Calculated properties

BiAuO$_3$ (space group #62), Va$_{O}$, 8d site (0.12, 0.55, 0.69); r2SCAN+rVV10 with HSE06 band edges (remark: further charges may be stable); donor level (+1/0) above E$_v$ 0.84 eV; donor level (+1/0) below E$_c$ 1.18 eV
PdGeSeS$_2$ (space group #12), F$_{Se}$; HSE06; donor level (+1/0) above E$_v$ 1.22 eV; donor level (+1/0) below E$_c$ 0.82 eV; acceptor level (0/-1) above E$_v$ 1.66 eV; acceptor level (0/-1) below E$_c$ 0.38 eV